Calculated properties

Ca6CoPdTi2O12 [R32] by PBE (remark: doubtful: it includes the strain energy of another functional's geometry) -> formation energy from the elements -2.69 eV atom⁻¹
VMo2CrN4 [P-6m2] by PBEsol -> formation energy from the elements -0.84 eV atom⁻¹